{"formula": "rutile GeO2", "sg": "P4_2/mnm, tetragonal", "case": "Ga_Ge-Si_Ge complex, charge 0, spin 1/2, about Cs symmetry, nucleus: Ge with 6 O at 1.83 to 2.05 Å, 2.05 Å from the atom with the most spin", "xc": "HSE06", "remark": "the isotropic part lacks core polarization", "principal ⁷³Ge hyperfine value (smallest in size) [MHz]": 4.10, "principal ⁷³Ge hyperfine value (middle in size) [MHz]": 4.22, "principal ⁷³Ge hyperfine value (largest in size) [MHz]": 4.65}
{"formula": "wurtzite GaN", "sg": "P63mc", "case": "Ge on Ga's site next to Mn on Ga's site, charge +1, spin 2, about C1 symmetry, nucleus: Ge with 4 N at 1.85 to 1.89 Å, part of the defect, 3.24 Å from the atom with the most spin", "xc": "HSE06", "remark": "the isotropic part lacks core polarization", "principal ⁷³Ge hyperfine value (smallest in size) [MHz]": -1.67, "principal ⁷³Ge hyperfine value (middle in size) [MHz]": -1.80, "principal ⁷³Ge hyperfine value (largest in size) [MHz]": -2.06}
{"formula": "diamond-cubic Ge", "sg": "Fd-3m, cubic", "case": "V_Ge-F_i complex, at the measured lattice, charge -1, spin 1, about Cs symmetry, nucleus: Ge with 3 Ge at 2.47 to 2.53 Å, 3.36 Å from the atom with the most spin", "xc": "HSE06", "remark": "the ground state is unsure; probably depends on the cell's size; the isotropic part lacks core polarization", "principal ⁷³Ge hyperfine value (smallest in size) [MHz]": -129, "principal ⁷³Ge hyperfine value (middle in size) [MHz]": -129, "principal ⁷³Ge hyperfine value (largest in size) [MHz]": -138}
{"formula": "zincblende SiGe", "case": "point defect Fe_Si, an ordered alloy, charge 0, spin 2, about C3v symmetry, nucleus: Ge with 3 Si at 2.39 to 2.40 Å and 1 Fe at 2.47 Å, 2.47 Å from the atom with the most spin", "xc": "HSE06", "remark": "the isotropic part lacks core polarization", "principal ⁷³Ge hyperfine value (smallest in size) [MHz]": -1.83, "principal ⁷³Ge hyperfine value (middle in size) [MHz]": -1.83, "principal ⁷³Ge hyperfine value (largest in size) [MHz]": 2.18}